Calculated properties

[r2SCAN+D4] CsCl-type LiCl: E − E(I4/mmm) = 242.8 meV per atom
[MACE-MPA-0 (machine-learned potential)] MoWN2 (space group #146), (11-20) biaxial strain, ε = -1.2%: strain-induced change in total energy = 7.686 meV per atom, average of the two in-plane principal stresses (tension taken as positive) = -10.45 GPa
[HSE03] Zr2GeSiO8 (space group Cmm2): calculated E_g = 4.04 eV
[HSE06@PBE] PtRbCsCl6 (space group #216): calculated direct gap E_g,dir = 3.340 eV
[r2SCAN+D3(BJ)] Sn5MgO6 (space group #99): cell volume per atom = 17.3 Å³/atom
[PET-OMAD-S (machine-learned potential)] ZnSiN2 (space group #160), (0001) biaxial strain, ε = +1.6% (remark: without LO-TO splitting): highest Γ-point phonon frequency = 990 cm^-1
[hybrid DFT (HSE06)] Ga3ScC3 (space group #194), lattice fixed to that of ScAl3C3: calculated E_g = 1.04 eV
[SCAN] Sb2Te3, sheet: E_vac − E_VBM = 5.03 eV
[DFT-PBEsol] Fe2TeSe (space group #187), external pressure of 3 GPa: cell volume per atom = 20.1 Å³/atom
[DFT-PBE] SiO2 (space group Imma): lowest optical phonon frequency at Γ (imaginary shown as negative) = -65.75 cm^-1
[rigid-ion Morse (force field)] SrZrO3 (space group Pnma), -1.5% uniaxial strain along [010]: strain-induced change in total energy = 2.872 meV per atom, σ (uniaxial, tension positive) = -4.449 GPa
[HSE06@PBE] Bi2Mg2Ba (space group #164): calculated E_g = 1.00 eV